DFT results

## CsPrP4O12 (P21)
r2SCAN results
energy separation between the two highest valence bands: 0.00 eV

## Bi₃LaO₁₆V₄ (C222, no. 21)
r2SCAN results
energy separation between the two highest valence bands: 0.12 eV

## C10H15NO2 (P-1)
r²SCAN+rVV10 results
energy separation between the two highest valence bands: 0.14 eV

## double perovskite AgCs₂F₆In (Fm3̄m, no. 225)
r2SCAN results
energy separation between the two highest valence bands: 0.00 eV

## Be₂H₇Li₂Rb (Pnma, no. 62)
r2SCAN results
energy separation between the two highest valence bands: 0.00 eV

## K3Tl3CdF8 (R-3m)
r2SCAN results
energy separation between the two highest valence bands: 0.00 eV

## BiCrO4F (C2/m)
r2SCAN results
energy separation between the two highest valence bands: 0.34 eV

## Cs₃HI₂ (P3̄m1, no. 164)
r²SCAN+rVV10 results
energy separation between the two highest valence bands: 1.13 eV

## C7H10N2O6 (P21)
r²SCAN+rVV10 results
energy separation between the two highest valence bands: 0.01 eV

## C₁₂H₁₂Cl₂N₂Zn (P2₁/m, no. 11)
r²SCAN+rVV10 results
energy separation between the two highest valence bands: 0.07 eV

## C₃₂H₃₂Br₂N₄Pd (P1̄, no. 2)
r²SCAN+rVV10 results
energy separation between the two highest valence bands: 0.17 eV

## Au(H₅O₂)(NO₃)₄·H₂O (C2/c, no. 15)
r²SCAN+rVV10 results
energy separation between the two highest valence bands: 0.00 eV